Computed values

compound, space group, case, experimental value, method, remark, result
W5Ag, Cmmm, -, -, r2SCAN meta-GGA, -, lowest optical phonon at the zone centre (negative if imaginary) 59.49 cm⁻¹
Pb2CdSnSe4, R3m, -, -, r2SCAN meta-GGA, -, lowest optical phonon at the zone centre (negative if imaginary) 34.74 cm⁻¹
LiScC, F-43m, [111] axis strained uniaxially by +1%, -, DFT (PBEsol), -, lowest optical phonon at the zone centre (negative if imaginary) 460.1 cm⁻¹
Ca4Bi6O13, Amm2, 5 GPa, -, HSE06 hybrid DFT, -, lowest optical phonon at the zone centre (negative if imaginary) 50.98 cm⁻¹
L12 NbRu3, Pm-3m, -0.8% biaxial strain in the (111) plane, -, DFT (PBEsol), -, lowest optical phonon at the zone centre (negative if imaginary) 145.1 cm⁻¹
HfMoS3Te, P3m1, in the TiMoS3Te lattice, -, r2SCAN+rVV10, -, lowest optical phonon at the zone centre (negative if imaginary) 26.99 cm⁻¹
HgZn3S2Se2, Pm, -, -, Stillinger-Weber (force field), -, lowest optical phonon at the zone centre (negative if imaginary) 64.51 cm⁻¹
Sc2ZnHfO6, R3, -, -, LDA+U, -, lowest optical phonon at the zone centre (negative if imaginary) 126.7 cm⁻¹; mean electronic relative permittivity 4.749; long-wavelength refractive index (mean over directions) 2.179; birefringence (extraordinary less ordinary index) -0.082
Sr2PdCu, R3m, -, -, WC, -, lowest optical phonon at the zone centre (negative if imaginary) 74.71 cm⁻¹
Sr2NBr, R3m, -, -, PET-OMat-S (machine-learned potential), -, lowest optical phonon at the zone centre (negative if imaginary) 67.96 cm⁻¹; mean lattice thermal conductivity at 300 K 2.840 W/(m K); lattice thermal conductivity across the c axis at 300 K 3.525 W/(m K); lattice thermal conductivity along the c axis at 300 K 1.468 W/(m K); mean lattice thermal conductivity at 300 K with a single isotope of each element 2.858 W/(m K)
YRh2B2, Fddd, -, -, DFT (PBEsol), -, lowest optical phonon at the zone centre (negative if imaginary) 93.25 cm⁻¹
GaBrI2, C2/m, 3 GPa, -, DFT-LDA, -, lowest optical phonon at the zone centre (negative if imaginary) 14.84 cm⁻¹
RbB2NbO6, R-3, -, "RbB2NbO6 (phase not stated): refractive index = 1.757 (at 589 nm, least principal value)", N12, -, lowest optical phonon at the zone centre (negative if imaginary) 27.99 cm⁻¹; mean electronic relative permittivity 3.489; long-wavelength refractive index (mean over directions) 1.868; birefringence (extraordinary less ordinary index) -0.357
TiNb2N, P4/nmm, in the HfNb2N lattice, -, HSE12s, -, lowest optical phonon at the zone centre (negative if imaginary) 77.98 cm⁻¹
Nb3Hg, Pm-3n, -, -, vdW-DF2, -, lowest optical phonon at the zone centre (negative if imaginary) 63.23 cm⁻¹
antiferrodistortive STO, -, applied [110]–[001] shear of +3.6%, -, r2SCAN meta-GGA, doubtful: two programs disagree under PBEsol, lowest optical phonon at the zone centre (negative if imaginary) -111.3 cm⁻¹
RuPtAgAl, F-43m, -, -, r2SCAN meta-GGA, -, lowest optical phonon at the zone centre (negative if imaginary) 139.3 cm⁻¹
Y3NiAl5, P-62m, -, -, SevenNet-0 (machine-learned potential), -, lowest optical phonon at the zone centre (negative if imaginary) 94.30 cm⁻¹
CdMg2S2Se, R3m, 2 GPa, -, DFT (PBEsol), -, lowest optical phonon at the zone centre (negative if imaginary) 38.99 cm⁻¹
Ga4NP2Sb, P-4m2, -, -, DFT-LDA, -, lowest optical phonon at the zone centre (negative if imaginary) 47.38 cm⁻¹
HfMoNiSi2, I-4m2, -, -, DFT (PBEsol), -, lowest optical phonon at the zone centre (negative if imaginary) 75.61 cm⁻¹
Na2PbGeSe4, Cm, under biaxial strain of +1.5% in the (010) plane, -, HSE06 hybrid DFT, -, lowest optical phonon at the zone centre (negative if imaginary) 35.91 cm⁻¹
SrAuSi, Pmma, -, -, PET-OMAD-S (machine-learned potential), -, lowest optical phonon at the zone centre (negative if imaginary) 50.50 cm⁻¹
HfMnAu4, C2/m, -, -, DFT (PBEsol), -, lowest optical phonon at the zone centre (negative if imaginary) 67.90 cm⁻¹
ZnCd4S2Te3, R3m, -, -, PET-MAD-S 1.6 (machine-learned potential), -, lowest optical phonon at the zone centre (negative if imaginary) 22.63 cm⁻¹; mean lattice thermal conductivity at 300 K 2.909 W/(m K); lattice thermal conductivity across the c axis at 300 K 3.318 W/(m K); mean lattice thermal conductivity at 300 K with a single isotope of each element 2.951 W/(m K)
chalcopyrite silver indium diselenide, I-42d, -, -, DFT-LDA, -, lowest optical phonon at the zone centre (negative if imaginary) 28.19 cm⁻¹
V3Al, P4/mmm, -, -, HSE06 hybrid DFT, -, lowest optical phonon at the zone centre (negative if imaginary) 172.1 cm⁻¹
NbNi3Al4, Pm, -, -, r2SCAN meta-GGA, -, lowest optical phonon at the zone centre (negative if imaginary) 62.18 cm⁻¹
Pd2Cl5F3, Cm, under biaxial strain of -3.6% in the (001) plane, -, DFT (PBEsol), -, lowest optical phonon at the zone centre (negative if imaginary) 32.54 cm⁻¹
MgZn3S2Se2, Fmm2, on the lattice of MgCd3S2Se2, -, r2SCAN meta-GGA, -, lowest optical phonon at the zone centre (negative if imaginary) 73.36 cm⁻¹
CdHg3ZnSe5, Imm2, -, -, SOGGA11, -, lowest optical phonon at the zone centre (negative if imaginary) 24.90 cm⁻¹
Ga3P2N, P3m1, -, -, r2SCAN meta-GGA, -, lowest optical phonon at the zone centre (negative if imaginary) 76.40 cm⁻¹